Calculated properties

| Formula | Space group | System | Theory | Remark | Result | lab value |
|---|---|---|---|---|---|---|
| LaRhIn₂ | Cmcm, orthorhombic | - | SCAN+rVV10 | doubtful: it includes the strain energy of another functional's geometry | formation energy per atom -0.8 eV atom⁻¹ | - |
| AgAuCu2Co2Sn2 | Pmmm | 2 + 2 superlattice | vdW-DF-cx | - | electronic density of states near the Fermi level (within about 0.4 eV) 0.771 states/eV per atom; spin polarization P close to the Fermi level -18.27 %; largest atomic spin magnetic moment 0.599 μB | - |
| NbAsP | Cm | - | HSE06 hybrid DFT | - | volume 17 Å^3/atom | - |
| scheelite-type CaMoO₄ | I4₁/a, tetragonal | - | MS-PBEl | doubtful: it includes the strain energy of another functional's geometry | formation energy per atom -2.5 eV atom⁻¹ | formation enthalpy -1541.4 kJ/mol, or -2.6626 eV/atom (single crystal, 298 K) |